Simulation summary

InGa2Te4 (space group P-42m) / r²SCAN+rVV10 / width of hyperbolic range 0.00 eV / mean interband ε2 from 800 to 2500 nm 3.8
C8H16Cl2N2OPtS (space group P-1) / r²SCAN+rVV10 / energy above hull 242 meV/atom / cohesive energy 4.21 eV/atom / density 2.44 g/cm³ / formation energy with spin-orbit coupling -0.229 eV/atom
Sc5Zr5Sb6 (space group Amm2) / r2SCAN meta-GGA / electrons per atom (filled shells, Sc 3d) 1.9 / band centre from the Fermi level (filled shells, Sc 3d) -1.66 eV / electrons per atom (filled shells, Zr 4d) 3.3 / band centre from the Fermi level (filled shells, Zr 4d) -1.96 eV / electrons per atom (filled shells, Sb 5s) 1.5 / band centre from the Fermi level (filled shells, Sb 5s) -10.29 eV
EuLuSi4N7 (space group P6_3mc) / r2SCAN meta-GGA / volume 11.5 Å³ per atom
Ce2GdPt3Pb3 (space group Amm2) / r2SCAN meta-GGA / nearest neighbours (Pt–Pb) 2.86 Å / nearest neighbours (Gd–Pt) 3.11 Å / nearest neighbours (Ce–Pt) 3.13 Å
PbVWO6 (space group C2) / r²SCAN+U / sizes of spin moments (with spin-orbit coupling, V) 0.80 μB / net spin moment (with spin-orbit coupling) 1.00 μB per formula unit
Li2V6O13 (space group C2/m) / r²SCAN+U / wavelength (dip in reflectance) 520 nm / reflectance (dip in reflectance) 14 %
HoSF (space group P4/nmm) / r²SCAN shifted to the HSE06 gap / refractive index at long wavelengths 2.31 / electronic permittivity 5.36 / refractive index at 589 nm 2.42 / birefringence at long wavelengths 0.188 / birefringence at 589 nm 0.244 / onset of direct absorption at 1 per μm 2.66 eV
Y3NiAlS7 (space group P6_3) / r²SCAN shifted to the HSE06 gap / refractive index at long wavelengths 2.45 / electronic permittivity 5.98 / refractive index at 589 nm 2.57 / birefringence at long wavelengths 0.034 / birefringence at 589 nm 0.061 / Abbe number 14
EuGa2I6 (space group R3) / r²SCAN+rVV10 / electron density of states mass 3.4 m_e / effective density of conduction states at 300 K 1.6e+20 per cm³ / distance to the next conduction band of its spin 0.31 eV / distance to the conduction bottom of the other spin 0.02 eV / hole density of states mass 41 m_e / effective density of valence states at 300 K 6.5e+21 per cm³
LaCu3Zn2 (space group Cmmm) / r2SCAN meta-GGA / states at the Fermi level 0.52 per eV per atom
Y2CH2 (space group P-3m1) / r2SCAN meta-GGA / elastic constant (C11) 210 GPa / elastic constant (C12) 53.5 GPa / elastic constant (C13) 49.1 GPa / elastic constant (C33) 172 GPa / elastic constant (C44) 65.3 GPa / elastic constant (C14) 3.7 GPa
Sc4RhPt5 (space group C2/m) / r2SCAN meta-GGA / field gradient Vzz (Rh) -10.1 ×10²¹ V/m² / field gradient's asymmetry (Rh) 0.93
Ta2VRu (space group Fm-3m) / r2SCAN meta-GGA / mean Bader charge (Ta) 0.65 e / mean Bader charge (V) 0.37 e / mean Bader charge (Ru) -1.67 e
C6H12F6N2OSi (space group P21) / r²SCAN+rVV10 / distance to the next valence band 0.00 eV
trirutile LiFe2F6 (space group P4_2/mnm) / r²SCAN+U / mean spins with what they induce (Fe) 4.5 μB
PdSn2Cl6 (space group P2_1/c) / r²SCAN+rVV10 / nearest neighbours (Pd–Cl) 2.31 Å / nearest neighbours (Sn–Cl) 2.62 Å
Sc4MgPdGa2 (space group R-3m) / r2SCAN meta-GGA / resistivity times mean free path along worst axis 28.4 ×10⁻¹⁶ Ω m²
Sr2Ni2Ge (space group R-3m) / r²SCAN+rVV10 / nearest neighbours (Ni–Ge) 2.40 Å / nearest neighbours (Sr–Ni) 2.90 Å
Ti2MnPdSb2 (space group R3m) / r2SCAN meta-GGA / largest spin moment within a sphere 2.56 μB
LaMg4Si2 (space group P42/mnm) / r2SCAN meta-GGA / plasma frequency 4.04 eV / rms Fermi velocity 6.69 ×10⁵ m/s / resistivity times mean free path 22.1 ×10⁻¹⁶ Ω m² / lowest plasma frequency 3.78 eV / highest plasma frequency 4.51 eV / resistivity times mean free path along best axis 17.8 ×10⁻¹⁶ Ω m²
Mg4Ni3Rh (space group R-3m) / r2SCAN meta-GGA / states at the Fermi level 0.18 per eV per atom
AgGeO(AsO4) (space group C2/c) / r2SCAN meta-GGA / energy above hull 40 meV/atom / cohesive energy 4.24 eV/atom / density 6.04 g/cm³
BaNbAsO6 (space group P312) / r²SCAN shifted to the HSE06 gap / onset of direct absorption at 1 per μm 4.56 eV / calculated onset above band gap 0.84 eV / onset of direct absorption at 10 per μm 5.04 eV / direct absorption at 589 nm 0.00 per μm / efficiency of an ideal solar cell 0.5 μm thick by direct absorption 0.0 %